Computed values

- free-standing HfO2 slab (parent phase: tetragonal P42/nmc, orientation: (110), cation layers: 2), indices w.r.t. 3.6×3.6×5.2 Å cell, O swapped for 2 F on both sides, 2× per side per 26 Å²: one-shot HSE06 on r2SCAN+rVV10 orbitals and geometries (remark: not checked against measurements; the film left that phase as it relaxed, and what it became depends on the search; the bare film was held to its symmetry) surface reaction energy for HF on the bare film, per O swapped for 2 F with H2O eliminated (negative if downhill) -3.535 eV
- free-standing ZrO2 slab (parent phase: tetragonal P42/nmc, orientation: (100), cation layers: 8), NH3 adsorbed on both surfaces at 3 per 37 Å² each, indexed to lattice parameters 3.6, 3.6 and 5.2 Å: r2SCAN+rVV10 (remark: not checked against measurements; rough, as the bare film leaves this phase) mean NH3 uptake energy per molecule, relative to the adsorbate-free film (negative if downhill) -0.930 eV
- slab model of the orthorhombic Pca21 Hf0.5Zr0.5O2 (001) surface (free-standing, 6 cation layers), polar c axis, alternating Hf and Zr planes, 2 H2O adsorbed on each surface per 26 Å² cell, surfaces labeled by the as-cut polarization: r2SCAN on r2SCAN+rVV10 geometries (remark: the same calculation in r2SCAN+rVV10 missed its lab check; the film left that phase as it relaxed, and what it became depends on the search; rough, as the bare film leaves this phase) mean H2O uptake energy per molecule, relative to the adsorbate-free film (negative if downhill) -1.448 eV